DFT results

Task: estimate the B2GP-PLYP-D3(BJ)//ωB97X-D3(BJ) result for the gas-phase dissociative electron attachment e⁻ + BHCl → BCl⁻ + H (remark: not checked against measurements).
Answer: 0 K thermochemical limit for the reaction 2.83 eV

Q: What does r2SCAN meta-GGA give for B at the Σ7 (321)[-111] symmetric tilt grain boundary in bcc Mo (one solute atom per 0.93 nm²) (remark: only its sign was checked against measurements)?
A: The solute-induced change in the work of separation per solute atom in the Rice-Wang model, solute staying where cleavage leaves it (negative = embrittling) is 0.75 eV and the change in ideal work of separation per area, solute remaining where cleavage leaves it is 0.13 J/m².

Q: What does LAK give for LuB2C2 (space group P4/mbm) (r2SCAN structure)?
A: The average Fermi velocity is 8.84 ×10⁵ m/s.

Q: What does transition-state theory with Eckart tunneling on ωB97M-V//ωB97X-D3(BJ) give for the gas-phase ligand exchange Mo(CH2CHCH2)Cp(CO)2 + Si2H6 → MoHCp(CO)2 + CH2CHCH2SiH2SiH3 (remark: not checked against measurements)?
A: The log10 of the high-pressure-limit rate constant (cm³ molecule⁻¹ s⁻¹) at 100 °C is -37.9, the log10 of the high-pressure-limit rate constant (cm³ molecule⁻¹ s⁻¹) at 200 °C is -33.1, the log10 of the high-pressure-limit rate constant (cm³ molecule⁻¹ s⁻¹) at 300 °C is -29.9 and the log10 of the high-pressure-limit rate constant (cm³ molecule⁻¹ s⁻¹) at 400 °C is -27.7.

Q: What does r2SCAN meta-GGA give for an In atom (bonded to 6 O; 3.04 Å from the defect) at interstitial H (charge -1; as a hydroxyl; nearest metals Ga at 2.4 Å, In at 2.5 Å, In at 2.6 Å, Zn at 2.7 Å and In at 3.0 Å) in amorphous InGaZnO_x (In/Ga/Zn molar ratio 2/1/1) (remark: not checked against measurements; a learned potential made the glass; it may ionize in a larger cell; metals trap two of the electrons, and in HSE06 such forms are almost never as stable as charge +1; without the cell's charged background, about 0.2 eV higher per unit of positive charge; with the core hole its sign may differ)?
A: The initial-state In 1s core-level binding energy shift relative to the In average in the defect-free film is 0.03 eV and the initial-state In 1s core-level binding energy shift relative to the same atom in the defect-free structure is -0.08 eV.

Task: estimate the HSE06 hybrid DFT result for a single H2O inserted into amorphous In-Ga-Zn oxide (2:3:1 cation ratio) as an intact molecule or an OH pair (at a site beside a void where it rests at charge 0 as two hydroxyls, with O bonded to Ga at 1.92 Å, In at 2.26 Å, and O bonded to Ga at 1.85 Å, In at 2.28 Å) (remark: a learned potential made the glass; not checked against measurements, and a related check on crystals missed; one site in one model).
Answer: dissociation energy ΔE_diss (intact molecule → two hydroxyls) -1.01 eV

Q: What does ωB97M-V//ωB97X-D3(BJ) give for gaseous GaH(OH)2 (name: hydridodihydroxogallium)?
A: The energy change on structural relaxation of the cation after vertical ionization is -0.82 eV.

Task: estimate the RPBE on rescaled r²SCAN geometries result for a free-standing 1.21 nm thick (110) film of Rh (space group Fm-3m) (9 atomic layers, with 9.8 Cl atoms/nm² adsorbed in an ordered layer on the top face, 300 K, current along [1-10]) (remark: not checked against measurements; functionals differ widely on its moments; the adsorbed atoms are so close that they probably repel and overlap).
Answer: Sharvin conductance per unit width 25.0 G₀/nm, ballistic conductance per unit cross-sectional area 1.58 ×10¹⁵ S/m², conductance per unit cross section relative to bulk in the ballistic limit 0.699, σ/σ_bulk in the constant relaxation time approximation with τ = τ_bulk 0.517 and ballistic conductance ratio G/G_clean (same crystallographic direction) 0.942